- CaZnSn (P6_3mc, #186): v2-sregTM mean density of states in a window of roughly ±0.2 eV centred on EF 0.110 states/eV per atom
- MnP-type PdGe (Pnma), (110) surface, 6.1 Å film: r²SCAN+SOC mean density of states in a window of roughly ±0.2 eV centred on EF 0.451 states/eV per atom
- V3W (Fm-3m, #225), (110) surface plane, 6.4 Å film: HSE06 hybrid DFT mean density of states in a window of roughly ±0.2 eV centred on EF 0.939 states/eV per atom
- YCo2Ga2 (P4/nmm): TM mean density of states in a window of roughly ±0.2 eV centred on EF 0.669 states/eV per atom
- hafnium monoboride (HfB) (Cmcm, #63): DFT (PBEsol) mean density of states in a window of roughly ±0.2 eV centred on EF 0.556 states/eV per atom, average Fermi velocity 4.126 10⁵ m/s
- WPt5 (Cmmm, #65), (010) surface plane, 11.7 Å film: HSE12s mean density of states in a window of roughly ±0.2 eV centred on EF 0.688 states/eV per atom
- Ta3Mo (P2_1/m, #11), (100) surface plane, 10.6 Å film: HSE06 hybrid DFT mean density of states in a window of roughly ±0.2 eV centred on EF 0.723 states/eV per atom
- Y2PtSi, (001) film, about 7 Å thick (on the ordered crystal's own axes): r2SCAN meta-GGA (remark: doubtful) mean density of states in a window of roughly ±0.2 eV centred on EF 0.342 states/eV per atom
- Y2RhSi2 (C2/m, #12), (010) surface plane, 6.3 Å film: WC mean density of states in a window of roughly ±0.2 eV centred on EF 0.833 states/eV per atom
- BaMg3 (P6_3/mmc, #194): HSE06 hybrid DFT mean density of states in a window of roughly ±0.2 eV centred on EF 0.791 states/eV per atom
- Hf2Au3 (P4/nmm, #129): HSE06 hybrid DFT mean density of states in a window of roughly ±0.2 eV centred on EF 0.224 states/eV per atom
- Fe7Ni3 (C2/m, #12), (100) surface plane, 12.6 Å film: HSE06 hybrid DFT mean density of states in a window of roughly ±0.2 eV centred on EF 0.356 states/eV per atom, spin polarization near EF -39.08 %, largest atomic spin magnetic moment 3.369 Bohr magnetons